Computed values

monoclinic HfO2, titanium–sulfur defect pair (Ti_Hf–S_O), charge +1, spin 1/2, on the O site with 3 Hf at a mean 2.08 Å, about C1 symmetry, nucleus: O with 2 Hf at 2.06 to 2.09 Å, 1 Ti at 2.19 Å and 1 S at 2.27 Å, 2.27 Å from the atom with the most spin by r2SCAN on HSE06 geometries (remark: this charge is never the stable one) → quadrupole coupling eQVzz/h of ¹⁷O -3.87 MHz, net spin on the atom (in its Voronoi cell) 0.302 electrons
a-SiO2 bearing 4.1 Si–CH3 groups per nm², one impact of a neutral 15 eV Ar atom, normal incidence, aimed at a point 0.1 Å from the middle of the widest gap between the top atoms, trajectory passing 1.83 Å from an O atom 1.7 Å below the top and 1.53 Å from an O atom 2.5 Å below the top, slab at 0 K, depth measured down from the host's highest atom, negative above it by r2SCAN molecular dynamics (remark: the total energy wasn't well conserved; one trajectory, not a mean; a learned potential made the glass) → gain in potential energy (at 52.3 fs) 6.08 eV, gain in potential energy (at 56.8 fs) 7.21 eV, gain in potential energy (at 107.8 fs) 5.64 eV, gain in potential energy (at 175.3 fs) 5.59 eV, gain in potential energy (at 296.8 fs) 4.86 eV, gain in potential energy (at 392.8 fs) 3.63 eV
Si3H8 on Ni/Si-terminated NiSi(111) in the presence of preadsorbed chlorine (6.9 × 10¹⁴ atoms/cm²), slab cell with a surface area of 1.16 nm² by RPBE//rev-vdW-DF2 (remark: the same calculation in rev-vdW-DF2 missed its lab check on clean surfaces; an adsorbed state may be short-lived; it binds differently on the clean surface) → change in adsorption energy from the clean surface (positive if weaker) 0.37 eV
SiH2CH3 on Si-terminated tetragonal WSi2(112) with 4.0 N(CH3)2 nm⁻² preadsorbed, slab cell with a surface area of 1.24 nm² by rev-vdW-DF2 (remark: this method missed its lab check on clean surfaces) → formation energy (against CH4(g), SiH4(g) and H2(g)) -0.14 eV
surface dissociation step SiCl3CH3* + * → SiCl2CH3* + Cl* on Co/Si-terminated CoSi2(110) by rev-vdW-DF2 (remark: this method missed its lab check) → activation barrier from the adsorbed reactant 0.60 eV, energy of the transition state relative to the gas-phase reactant 0.12 eV
oxygen vacancy with added NH near the interface of monoclinic HfO2(001) on amorphous SiO2, m-HfO2 side of interface 1, defect-interface separation 0.2 Å by HISS (remark: one site in one model; involves a charge at which the stack's own anions bond to each other; the same calculation in HSE06 missed its lab check) → transition level above valence band of monoclinic HfO2 (+2/0) 1.55 eV
single Cl atom inserted into amorphous Mo2C, in one cell, at the highest saddle of the easiest endless path, with nearby atoms Mo 2.34, Mo 2.39, Mo 2.39, Mo 2.53, C 2.64, Mo 2.87 Å away by DFT (r2SCAN) (remark: a learned potential made the glass; no mode is imaginary here, as the unstable one also moves the host) → vibrational frequency of Cl in the fixed host (lowest of three modes) 257 cm⁻¹, vibrational frequency of Cl in the fixed host (middle of three modes) 262 cm⁻¹, vibrational frequency of Cl in the fixed host (highest of three modes) 351 cm⁻¹
polar orthorhombic (Pca21) ZrO2 with Ce on 6.25% of the cation sites, epitaxially strained to the (001) plane of the polar phase at +3% biaxial strain, in its own lowest-energy orientation, single Zr30Ce2O64 SQS by DFT-PBEsol (remark: not checked against measurements) → calculated band gap (counting any defect levels) 2.01 eV
zincblende GaAs, osmium replacing gallium, charge 0, spin 1/2, about C3v symmetry, nucleus: Ga with 4 As at 2.45 to 2.46 Å, 4.09 Å from the atom with the most spin, mean of 3 alike by r2SCAN on HSE06 geometries (remark: sensitive to the k-mesh) → net spin on the atom (in its Voronoi cell) 0.037 electrons
amorphous gallium zinc oxide with an atomic Ga:Zn ratio of 5:1, O atom (neighbours Ga at 1.83 Å (which has 4 O), Ga at 1.88 Å (5 O), Zn at 2.04 Å (5 O), Ga at 2.13 Å (5 O)), non-defective cell, melt-quench realization 6, spectrum broadened by 1 eV, photon energies calibrated using the experimental ZnO peak by r2SCAN with half a core hole (remark: not checked against measurements; a learned potential made the glass) → peak cross-section of the O K-edge absorption (1st of 2 peaks) 1.29 Mb, peak cross-section of the O K-edge absorption (2nd of 2 peaks) 1.04 Mb
unsupported MgO(100) film (NaCl structure, Fm-3m, 7 cation layers), unterminated 3×3 slab cell, 79 Å², 1 Be replacing Mg, dopants in the middle of the slab by LDA on r2SCAN+rVV10 geometries (remark: not checked against measurements) → solution energy (taking up wurtzite BeO and giving off rock-salt MgO) 1.746 eV per Be, magnitude of the change on doping in the vacuum-level step 0.30 eV
reaction Hf(MeCp)(NH3)* → Hf(NH3)* + (MeCp)* on Hf/N-terminated HfN(100) by r2SCAN+rVV10//rev-vdW-DF2 (remark: the same calculation in rev-vdW-DF2 missed its lab check; the saddle has no imaginary mode on a rigid slab; DFT didn't follow the whole path) → activation barrier from the adsorbed reactant 1.08 eV
amorphous indium gallium oxide with an atomic In:Ga ratio of 1:5, O atom (bonded to 3 Ga; 3.61 Å from the defect) at interstitial H (charge +1; as a hydroxyl; nearest metals Ga at 2.4 Å, Ga at 2.6 Å, Ga at 2.9 Å, Ga at 2.9 Å and In at 3.1 Å) by DFT (r2SCAN) (remark: not checked against measurements; a learned potential made the glass; includes a lasting rearrangement of the glass; without the cell's charged background, about 0.2 eV higher per unit of positive charge; with the core hole its sign may differ) → initial-state O 1s binding-energy shift (relative to its element's mean in the defect-free film) -0.35 eV, initial-state O 1s binding-energy shift (relative to the same atom without the defect) 0.31 eV
unsupported MgO(100) film (NaCl structure, Fm-3m, 8 cation layers), 2×2 supercell, 4 HF adsorbed on each surface per 35 Å² cell by r2SCAN+rVV10 (remark: not checked against measurements) → effective coordination number in cation layer 1 (counted from the surface, mean of both faces) 5.4, effective coordination number in cation layer 2 (counted from the surface, mean of both faces) 5.8, effective coordination number in cation layer 3 (counted from the surface, mean of both faces) 6.0, effective coordination number in cation layer 4 (counted from the surface, mean of both faces) 6.0
(01-12) face of α-AlF3 after addition of one AlF3 formula unit, reaction Al(PEt3)* + PEt3(g) → Al(PEt3)2* at the added Al atom (originally bonded to 5 F), 1.92 nm² slab cell by r2SCAN+rVV10 (remark: not checked against measurements; a state may be metastable) → reaction energy of the ligand's uptake -1.64 eV
H/Ge(111) (1 ML, on-top sites), ordered monolayer of the alkyne C8H6 (Ge-H* + R-C≡CH → Ge-CH=CHR*, R = phenyl), grafting density 3.61 molecules/nm², 2 per simulation cell by rev-vdW-DF2 → mean number of bonds to the surface 1 per molecule, mean bond length from the molecule's C to the surface's Ge 1.96 Å